DFT results

## BaMgGa$_{2}$Sn$_{2}$ (P$\bar{3}$m1)
DFT-r2SCAN results
N(E$_{F}$) with SOC: 0.25 per eV per atom

## Mg$_{4}$In$_{7}$Sn (P$\bar{1}$)
DFT-r2SCAN results
N(E$_{F}$) with SOC: 0.38 per eV per atom

## Ba$_{2}$Pd$_{6}$ZnSn (C2/m)
DFT-r2SCAN results
N(E$_{F}$) with SOC: 0.29 per eV per atom

## La$_{2}$Pt$_{4}$GaAs$_{3}$ (P$\bar{4}$m2)
DFT-r2SCAN results
N(E$_{F}$) with SOC: 0.39 per eV per atom

## Ti3TaN (Pm-3m)
DFT-r2SCAN results
N(E$_{F}$) with SOC: 0.52 per eV per atom
cohesive energy with SOC: 6.05 eV atom⁻¹

## Y4Zr2Sn3N3 (C2/c)
DFT-r2SCAN results
N(E$_{F}$) with SOC: 0.30 per eV per atom

## HfZnGa (P63/mmc)
DFT-r2SCAN results
N(E$_{F}$) with SOC: 0.32 per eV per atom

## La$_{4}$Bi$_{2}$SeS (Imma)
r2SCAN+rVV10 results
N(E$_{F}$) with SOC: 0.37 per eV per atom

## Pd$_{4}$PtAu$_{3}$ (I4/mmm)
DFT-r2SCAN results
N(E$_{F}$) with SOC: 0.94 per eV per atom

## W$_{3}$Mn$_{8}$Al (P3m1)
DFT-r2SCAN results
N(E$_{F}$) with SOC: 0.76 per eV per atom
cohesive energy with SOC: 4.28 eV atom⁻¹

## Hf$_{3}$Ni$_{12}$Sn (P4/mmm)
DFT-r2SCAN results
N(E$_{F}$) with SOC: 0.10 per eV per atom

## Ni2CoPdTe6 (R3)
DFT-r2SCAN results
N(E$_{F}$) with SOC: 0.54 per eV per atom

## HfWGa (Pmmn)
DFT-r2SCAN results
N(E$_{F}$) with SOC: 0.40 per eV per atom

## Ta$_{2}$VTe$_{4}$ (C2/m)
DFT-r2SCAN results
N(E$_{F}$) with SOC: 0.49 per eV per atom

## Pt$_{2}$HfIn (P6$_{3}$/mmc)
DFT-r2SCAN results
N(E$_{F}$) with SOC: 0.45 per eV per atom

## TaNb$_{14}$Ge (P4/mmm)
DFT-r2SCAN results
N(E$_{F}$) with SOC: 1.20 per eV per atom

## Ca5Au2Ge (I4/mcm)
DFT-r2SCAN results
N(E$_{F}$) with SOC: 0.40 per eV per atom

## SrCuIrO$_{5}$ (C2/c)
r2SCAN+U results
N(E$_{F}$) with SOC: 0.12 per eV per atom

## La$_{5}$Au$_{2}$Zn (I4/mcm)
DFT-r2SCAN results
N(E$_{F}$) with SOC: 0.96 per eV per atom

## BaIrGa2 (P63/mmc)
DFT-r2SCAN results
N(E$_{F}$) with SOC: 0.67 per eV per atom

## Sc5SbAs4 (I4/m)
DFT-r2SCAN results
N(E$_{F}$) with SOC: 0.12 per eV per atom

## La2PdPt3Sb4 (P-4m2)
DFT-r2SCAN results
N(E$_{F}$) with SOC: 0.29 per eV per atom

## TiTaGeC (P63mc)
DFT-r2SCAN results
N(E$_{F}$) with SOC: 0.43 per eV per atom

## NiPt$_{3}$B (C2/m)
DFT-r2SCAN results
N(E$_{F}$) with SOC: 0.70 per eV per atom
cohesive energy with SOC: 5.36 eV atom⁻¹